First-principles data

| Compound | Symmetry | System | Method | Remark | Result | lab value |
|---|---|---|---|---|---|---|
| Sr4CrFeO6 | C2/m | -1.6% uniaxial strain along [001] | GGA-PBEsol | - | largest local spin magnetic moment μ_spin 2.318 μB | - |
| LiPrS2 | #166 | - | HSE06 | - | largest local spin magnetic moment μ_spin 1.888 μB | - |
| Cs2LiOsC6N6 | #225 | - | PBEsol+SOC | doubtful: the run may have ended in a false, metastable or unconverged electronic or spin state | largest local spin magnetic moment μ_spin 0.250 μB; maximum absolute m_orb over all atomic sites 0.218 μB | - |
| MgFe2O4 | Fd-3m | - | GGA-PBEsol | not the ground state | largest local spin magnetic moment μ_spin 3.621 μB; elastic stiffness constant C11 -445.4 GPa; elastic stiffness constant C12 438.4 GPa; elastic stiffness constant C44 82.09 GPa | ordered moment 2.48 μB (spinel, for Fe, Fe3+ on octahedral B site, 14 mol% Mg on A sites, neutron diffraction) |
| Sc5Co4In | #123 | - | vdW-DF-cx | - | largest local spin magnetic moment μ_spin 0.523 μB | - |
| V2SSe3 | #25 | - | HISS | - | largest local spin magnetic moment μ_spin 1.665 μB | - |
| RaCrS2 | #129 | AFM stacking of FM (110) layers | LDA | - | largest local spin magnetic moment μ_spin 3.196 μB | - |
| LaV2O6 | #12 | +3% equibiaxial strain in (010), other strain components zero | vdW-DF2 | - | largest local spin magnetic moment μ_spin 0.506 μB; strain energy E_s 6.593 meV per atom; mean in-plane stress (negative in compression) 2.373 GPa | - |
| AuCuFe2O4 | #187 | (0001) plane strained biaxially by +2.4% | LAK | - | largest local spin magnetic moment μ_spin 4.148 μB | - |
| MnAsS4 | C2/m | spins parallel | r2SCAN+rVV10 | - | largest local spin magnetic moment μ_spin 2.847 μB | - |
| HfFe2O | Cmmm | spins up-up-down | AM05 | - | largest local spin magnetic moment μ_spin 2.446 μB; ΔE vs. the FM-start solution 11.33 meV per Fe atom | - |
| CsCrSO6 | #149 | - | LAK | - | largest local spin magnetic moment μ_spin 1.312 μB | - |
| USn3 | #221 | - | r²SCAN | not the ground state; doubtful | largest local spin magnetic moment μ_spin 2.464 μB; Poisson's ratio (Hill) 0.288; polycrystalline longitudinal sound velocity 3.243 km/s; aggregate shear-wave velocity V_S 1.770 km/s; elastic Debye temperature θ_D 199.5 K | Debye temperature 196 K (Cu3Au type, calorimetric, specific heat) |
| CuTaVO6 | #2 | P-1 ordering, 33% unlike pairs | HSE06 | not the ground state | largest local spin magnetic moment μ_spin 0.755 μB | - |
| SrCaIrGaO6 | #8 | uniaxial strain ε = +1% along [001] | GGA-PBEsol | - | largest local spin magnetic moment μ_spin 0.902 μB; strain energy E_s 0.681 meV per atom; stress along the uniaxial loading direction (positive for tension) 2.080 GPa | - |
| neptunyl fluoride | #166 | - | r2SCAN+D3(BJ) | - | largest local spin magnetic moment μ_spin 0.790 μB | - |
| Ti3CoS6 | #146 | R3 ordering, 55% unlike pairs | HSE06 | - | largest local spin magnetic moment μ_spin 2.403 μB | - |
| BaLaNiSbO6 | #8 | - | GAM | - | largest local spin magnetic moment μ_spin 1.539 μB | - |
| In2MnZnF6 | Fm-3m | -3% uniaxial strain along [110] | r²SCAN | - | largest local spin magnetic moment μ_spin 4.420 μB; orbital moment of the most magnetic element 0.002 μB; strain energy E_s 2.666 meV per atom; stress along the uniaxial loading direction (positive for tension) -2.031 GPa | - |
| AgNi2IO6 | #146 | - | vdW-DF2 | not the ground state | largest local spin magnetic moment μ_spin 1.526 μB | - |
| Rb2ReCl6 | #225 | in the K2ReCl6 lattice | GGA-PBEsol | - | largest local spin magnetic moment μ_spin 2.284 μB; median photon energy of the optical transitions 8.200 eV | - |
| Sr3NiN2O | #123 | in the Ba3NiN2O lattice | r²SCAN | - | largest local spin magnetic moment μ_spin 1.112 μB | - |
| Na2ScTiO4 | #10 | (001) plane strained biaxially by +1.6% | TASK | - | largest local spin magnetic moment μ_spin 0.912 μB | - |
| Mn5SeTe4 | I-4m2 | spins alternating (110) planes | GGA-PBEsol | - | largest local spin magnetic moment μ_spin 4.104 μB; energy referenced to the solution from a ferromagnetic initial guess -239.1 meV per Mn atom | - |